compound & system & theory & remark & result \\
\hline
oxygen vacancy with incorporated nitrogen near the interface between amorphous SiO2 and the amorphous InGaZnO4 beneath it & in the amorphous InGaZnO4, 1.2 Å away from interface 2 & DFT-HSE06 & one site in one model; a metastable level; includes a wider rearrangement of the stack; its depth differs with its charge; this method missed its lab check & Et − Ev (+2/+1), a-InGaZnO4 1.50 eV \\
O-vacancy complex with 2 N in place of 2 neighboring O, near the interface between amorphous Al2O3 and the amorphous InGaZnO4 beneath it & in the amorphous Al2O3, 0.4 Å away from interface 2 & TASK & one site in one model; a metastable level in HSE06; involves a charge at which two N have bonded as N2 or its anion; a nearby site is lower; a lower state of another sort isn't counted; includes a wider rearrangement of the stack; an unsure charge correction; the same calculation in HSE06 missed its lab check & Et − Ev (+5/+4), a-InGaZnO4 1.71 eV \\
Ga-site Al near the a-HfO2/a-InGaZnO4 interface & in the amorphous InGaZnO4, 2.9 Å away from interface 1 & DFT-HSE06 & one site in one model; involves a charge at which the stack's own anions bond to each other; this method missed its lab check & Et − Ev (+2/0), a-InGaZnO4 1.07 eV \\